According to CCSD(T)//ωB97X-D3(BJ), InH2(PH3)⁺ formation from gas-phase InH3(PH3) (e⁻ + InH3(PH3) → InH2(PH3)⁺ + H + 2e⁻) (remark: not checked against measurements) has a thermochemical threshold energy at 0 K of 8.94 eV.
According to CCSD(T)//ωB97X-D3(BJ), the gas-phase dissociative ionization e⁻ + GeEt → Ge⁺ + C2H5 + 2 e⁻ (remark: not checked against measurements) has a thermochemical threshold energy at 0 K of 10.21 eV.
At the B2GP-PLYP-D3(BJ)//ωB97X-D3(BJ) level, O atom elimination from CrO2I2 upon gas-phase electron capture to leave the CrOI2⁻ anion (remark: not checked against measurements; the double hybrid and the other functionals disagree) shows a thermochemical threshold energy at 0 K of 3.34 eV.
According to PBE0-D3(BJ)//ωB97X-D3(BJ), the gas-phase dissociative ionization e⁻ + ZrMeF3 → ZrF3 + CH3⁺ + 2 e⁻ (remark: not checked against measurements) has a thermochemical threshold energy at 0 K of 13.08 eV.
According to r²SCAN-D4//ωB97X-D3(BJ), the gas-phase dissociative ionization e⁻ + Ni(MeCp)(OH) → Ni(OH) + MeCp⁺ + 2 e⁻ (remark: not checked against measurements; a ground state's spin is unsure) has a thermochemical threshold energy at 0 K of 11.46 eV.
At the r²SCAN-D4//ωB97X-D3(BJ) level, the gas-phase dissociative ionization e⁻ + GaH(OiPr) → GaH⁺ + OiPr + 2 e⁻ (remark: not checked against measurements) shows a thermochemical threshold energy at 0 K of 10.83 eV.
According to ωB97M-V//ωB97X-D3(BJ), electron attachment to an isolated Mo(NH2)4 molecule with dissociation into neutral Mo(NH2)3 and the NH2⁻ anion (remark: not checked against measurements) has a thermochemical threshold energy at 0 K of 2.34 eV.
At the CCSD(T)//ωB97X-D3(BJ) level, the gas-phase dissociative electron attachment e⁻ + MoOCl → MoO⁻ + Cl (remark: not checked against measurements; some of this molecule's thresholds have a large triples correction; a ground state's spin is unsure) shows a thermochemical threshold energy at 0 K of 3.51 eV.
At the B2GP-PLYP-D3(BJ)//ωB97X-D3(BJ) level, the gas-phase dissociative ionization e⁻ + GeMe3(CF3) → GeMe2(CF3) + CH3⁺ + 2 e⁻ (remark: not checked against measurements) shows a thermochemical threshold energy at 0 K of 13.23 eV.
According to B2GP-PLYP-D3(BJ)//ωB97X-D3(BJ), the dipolar dissociation (DD) channel e⁻ + NH2Br → H⁻ + [NHBr]⁺ + e⁻ (gas phase) (remark: not checked against measurements; a ground state's spin is unsure) has a thermochemical threshold energy at 0 K of 13.51 eV.
According to r²SCAN-D4//ωB97X-D3(BJ), e + Co(O2CH)2 → O2CH + Co(O2CH)+ + 2e (dissociative ionization, gas phase) (remark: not checked against measurements) has a thermochemical threshold energy at 0 K of 12.22 eV.
According to PBE0-D3(BJ)//ωB97X-D3(BJ), Br atom elimination from SiBrI upon gas-phase electron capture to leave the SiI⁻ anion (remark: not checked against measurements) has a thermochemical threshold energy at 0 K of 2.04 eV.
According to r²SCAN-D4//ωB97X-D3(BJ), the gas-phase ion-pair formation e⁻ + ZnHPh → ZnPh⁺ + H⁻ + e⁻ (remark: not checked against measurements) has a thermochemical threshold energy at 0 K of 9.78 eV.
According to B2GP-PLYP-D3(BJ)//ωB97X-D3(BJ), the gas-phase dissociative electron attachment e⁻ + ZrCl3(NEtMe) → ZrCl2(NEtMe) + Cl⁻ (remark: not checked against measurements) has a thermochemical threshold energy at 0 K of 1.59 eV.
At the r²SCAN-D4//ωB97X-D3(BJ) level, the gas-phase dissociative electron attachment e⁻ + RuCpEt → RuEt⁻ + Cp (remark: not checked against measurements) shows a thermochemical threshold energy at 0 K of 3.38 eV.
At the ωB97M-V//ωB97X-D3(BJ) level, the gas-phase dissociative electron attachment e⁻ + AsCl2(SMe) → AsCl2⁻ + SMe (remark: not checked against measurements; a ground state's spin is unsure) shows a thermochemical threshold energy at 0 K of 0.69 eV.
At the PBE0-D3(BJ)//ωB97X-D3(BJ) level, the gas-phase ion-pair formation e⁻ + CoCl2(SMe2) → CoCl(SMe2)⁺ + Cl⁻ + e⁻ (remark: not checked against measurements) shows a thermochemical threshold energy at 0 K of 7.31 eV.
At the PBE0-D3(BJ)//ωB97X-D3(BJ) level, the gas-phase dissociative ionization e⁻ + NsBu2 → CH3CH2CHNCH(CH3)CH2CH3 + CH3⁺ + 2 e⁻ (parent molecule: di-sec-butylaminyl radical) (remark: not checked against measurements) shows a thermochemical threshold energy at 0 K of 10.91 eV.
At the ωB97M-V//ωB97X-D3(BJ) level, dissociative electron capture by gaseous AsF2Br to give AsF2 + Br⁻ (remark: not checked against measurements) shows a thermochemical threshold energy at 0 K of -0.46 eV.
At the B2GP-PLYP-D3(BJ)//ωB97X-D3(BJ) level, the gas-phase dissociative ionization e⁻ + SiCpMe2 → SiMe2⁺ + Cp + 2 e⁻ (remark: not checked against measurements) shows a thermochemical threshold energy at 0 K of 9.74 eV.
At the PBE0-D3(BJ)//ωB97X-D3(BJ) level, ion-pair production in the gas phase (e + AlCl(OH2) → H2O⁺ + AlCl⁻ + e) (remark: not checked against measurements) shows a thermochemical threshold energy at 0 K of 12.46 eV.
According to B2GP-PLYP-D3(BJ)//ωB97X-D3(BJ), the gas-phase dissociative ionization e⁻ + V(OMe)3 → V(OMe)2 + OCH3⁺ (rearranged) + 2 e⁻ (remark: not checked against measurements) has a thermochemical threshold energy at 0 K of 10.57 eV.
According to PBE0-D3(BJ)//ωB97X-D3(BJ), the gas-phase dissociative ionization e⁻ + CuCp(OH2) → Cu(OH2)⁺ + Cp + 2 e⁻ (remark: not checked against measurements) has a thermochemical threshold energy at 0 K of 9.18 eV.
According to r²SCAN-D4//ωB97X-D3(BJ), the gas-phase DEA channel InCl3(thf) + e⁻ → Cl⁻ + InCl2(thf) (thf: tetrahydrofuran) (remark: not checked against measurements) has a thermochemical threshold energy at 0 K of 0.36 eV.